HSEsol run on hexagonal vanadium diboride finished: density of states N(E) averaged over approximately E_F ± 0.4 eV = 0.282 states/eV per atom
r2SCAN run on Zr2PdAu3 (P4mm) finished: density of states N(E) averaged over approximately E_F ± 0.4 eV = 0.381 states/eV per atom
PBEsol run on V2Si2O7 (C2/m, #12) finished: density of states N(E) averaged over approximately E_F ± 0.4 eV = 0.494 states/eV per atom, spin polarisation of the electronic states near the Fermi level = 100 %, largest local spin magnetic moment μ_spin = 1.656 μ_B
LDA run on Mo2GaC (R3m, #160) finished: density of states N(E) averaged over approximately E_F ± 0.4 eV = 0.564 states/eV per atom
r2SCAN run on Ca6Au5Cu (Cmmm, #65), neutral Ca-on-Au antisite (site 1 of 3), periodic cell with 36 atoms finished: density of states N(E) averaged over approximately E_F ± 0.4 eV = 0.616 states/eV per atom
r2SCAN run on Mn2RuZnN (P4/mmm, #123), neutral N-site vacancy, periodic cell with 40 atoms finished: density of states N(E) averaged over approximately E_F ± 0.4 eV = 0.445 states/eV per atom, M_tot per cell = 0.000 μ_B, largest local spin magnetic moment μ_spin = 3.357 μ_B
r2SCAN run on HfTi4N (P-1, #2), neutral Ti-site vacancy (13-fold site), periodic cell with 36 atoms finished: density of states N(E) averaged over approximately E_F ± 0.4 eV = 0.887 states/eV per atom
PBEsol run on IrRhCo2 (I-4m2, #119) finished: density of states N(E) averaged over approximately E_F ± 0.4 eV = 1.399 states/eV per atom, spin polarisation of the electronic states near the Fermi level = -9.93 %, largest local spin magnetic moment μ_spin = 1.107 μ_B
r2SCAN+SOC run on Ca3Au4Sn (R-3m), In substituting for Au (14-fold site), 1 in 16 finished: density of states N(E) averaged over approximately E_F ± 0.4 eV = 0.372 states/eV per atom
PBEsol run on Ta2Nb9 (C2/m, #12) finished: density of states N(E) averaged over approximately E_F ± 0.4 eV = 1.388 states/eV per atom
HSE06 run on MgLaAg (P-62m, #189) finished: density of states N(E) averaged over approximately E_F ± 0.4 eV = 0.761 states/eV per atom
BEEF-vdW run on AuSnSb2 (I-42d, #122), Si on the Sn site, 1 in every 8 substituted finished: density of states N(E) averaged over approximately E_F ± 0.4 eV = 0.444 states/eV per atom
BEEF-vdW run on Ti4InN (P21/m, #11) finished: density of states N(E) averaged over approximately E_F ± 0.4 eV = 0.916 states/eV per atom
rev-vdW-DF2 run on Ru7Ir3 (P-6m2), Cu substituting for Ru (site 1 of 4), 4.76% Cu finished: density of states N(E) averaged over approximately E_F ± 0.4 eV = 0.896 states/eV per atom
HSE06 run on Mg14CrGa (P-6m2, #187) finished: density of states N(E) averaged over approximately E_F ± 0.4 eV = 0.312 states/eV per atom, spin polarisation of the electronic states near the Fermi level = -6.30 %, largest local spin magnetic moment μ_spin = 4.357 μ_B
HSE06 run on SrRh4P3 (P4/mmm, #123) finished: density of states N(E) averaged over approximately E_F ± 0.4 eV = 0.266 states/eV per atom
PBEsol run on Rh2InP (Pmmn, #59), neutral Rh-on-In antisite, periodic cell with 32 atoms finished: density of states N(E) averaged over approximately E_F ± 0.4 eV = 0.434 states/eV per atom
AM05 run on YScPt4Al2 (P-6m2, #187), Sn on the Al site, 1 in every 8 substituted finished: density of states N(E) averaged over approximately E_F ± 0.4 eV = 0.500 states/eV per atom
HSE06 run on CaMgAl (P-62m, #189), Cd on the Al site (next to 6 Ca and 3 Mg), 1 in every 9 substituted finished: density of states N(E) averaged over approximately E_F ± 0.4 eV = 0.528 states/eV per atom
r2SCAN+SOC run on Cu3Au-type NbIr3, Pb on the Ir site, 1 in every 24 substituted finished: density of states N(E) averaged over approximately E_F ± 0.4 eV = 0.400 states/eV per atom
HISS run on Y2IrNi (Fm-3m, #225) finished: density of states N(E) averaged over approximately E_F ± 0.4 eV = 0.399 states/eV per atom
N12 run on K4Au7Ge2 (R-3m), Si substituting for Ge, 1 in 4 finished: density of states N(E) averaged over approximately E_F ± 0.4 eV = 0.243 states/eV per atom
HSE06 run on VIr6Rh (P4/mmm, #123) finished: density of states N(E) averaged over approximately E_F ± 0.4 eV = 0.674 states/eV per atom
HSE06+D3(BJ) run on InSb3SeTe5 (R3m, #160), Ga on the In site, 1 in every 4 substituted finished: density of states N(E) averaged over approximately E_F ± 0.4 eV = 0.088 states/eV per atom
HSEsol run on CuInSn2 (P4/mmm, #123), neutral In-site vacancy, periodic cell with 32 atoms finished: density of states N(E) averaged over approximately E_F ± 0.4 eV = 0.339 states/eV per atom
r2SCAN+rVV10 run on MgCu2Zn10 (P-1, #2) finished: density of states N(E) averaged over approximately E_F ± 0.4 eV = 0.264 states/eV per atom
HSE06+D3(BJ) run on NbW3S7Se (Cm, #8) finished: density of states N(E) averaged over approximately E_F ± 0.4 eV = 0.208 states/eV per atom
OFR2 run on IrRh6Co7 (P3m1, #156), Cu on the Co site (site 7 of 7), x_Cu = 14.3% finished: density of states N(E) averaged over approximately E_F ± 0.4 eV = 1.190 states/eV per atom, spin polarisation of the electronic states near the Fermi level = -11.25 %, M_tot per cell = 12.38 μ_B, largest local spin magnetic moment μ_spin = 1.869 μ_B
r2SCAN+D3(BJ)-ATM run on TaWMo2 (P4/mmm, #123), neutral Ta-on-W antisite, periodic cell with 32 atoms finished: density of states N(E) averaged over approximately E_F ± 0.4 eV = 0.460 states/eV per atom
OFR2 run on Au5Ag2Zn5 (C2/m, #12) finished: density of states N(E) averaged over approximately E_F ± 0.4 eV = 0.287 states/eV per atom
optB88-vdW run on Mo15SiSb11 (Cm) finished: density of states N(E) averaged over approximately E_F ± 0.4 eV = 0.624 states/eV per atom
OFR2 run on Ag4CuAl3 (P2/m, #10) finished: density of states N(E) averaged over approximately E_F ± 0.4 eV = 0.260 states/eV per atom